First-principles data

RbIF<sub>6</sub> (space group R-3m) by r2SCAN (remark: without LO-TO splitting) => highest optical phonon frequency at Γ 571 cm⁻¹
Na<sub>3</sub>Sr<sub>3</sub>AsSb<sub>2</sub> (space group P-62m) by PET-OMat-S (machine-learned potential) => softest optical mode frequency at q = 0 (negative if unstable) 79.65 cm⁻¹
GaSb<sub>4</sub>As<sub>5</sub> (space group Cm) by r2SCAN (remark: doubtful) => effective mass of electrons 0.38 m₀
CuIn<sub>4</sub> (space group Pm-3m) by r2SCAN => density ρ 6.663 g/cc, mean distance to the closest neighbouring atom 2.745 Å, unit cell dimension a 5.070 Å, ⟨d<sub>NN</sub>⟩ (Cu site, 6-fold coordination) 2.535 Å
PtAu<sub>2</sub> (space group C2/m), -2.4% [100] uniaxial strain by AM05 => electronic density of states near the Fermi level (within about 0.2 eV) 0.578 states/eV per atom
CaMg<sub>2</sub>Zn<sub>3</sub> (space group P4/mmm) by r2SCAN => unit cell dimension a 3.350 Å, c-axis length 10.38 Å, density ρ 4.060 g/cc, mean distance to the closest neighbouring atom 2.882 Å, average bond length from Mg to its 14 closest atoms 3.069 Å
As2O2S (space group C2/c) by PBEsol => density ρ 3.747 g/cc, mean distance to the closest neighbouring atom 1.914 Å, unit cell dimension a 8.336 Å, cell length b 8.349 Å, c-axis length 6.780 Å, cell angle beta (conventional cell) 126.5 degrees
ZrTiSi (space group Ima2) by PET-MAD-S 1.6 (machine-learned potential) (remark: without LO-TO splitting) => highest optical phonon frequency at Γ 363 cm⁻¹
SiBr<sub>4</sub> (space group I-42m) by rVV10 => softest optical mode frequency at q = 0 (negative if unstable) 42.24 cm⁻¹
ordered In<sub>0.5</sub>Ga<sub>0.25</sub>Al<sub>0.25</sub>As (space group Amm2) by HSE06 => calculated E<sub>gap</sub> 0.99 eV
In3BP4 (space group Amm2) by PET-MAD-S 1.6 (machine-learned potential) => formation energy from the elements -0.11 eV per atom
ScRbO2 (space group R-3m) by DD-PBE0 => calculated E<sub>gap</sub> 2.97 eV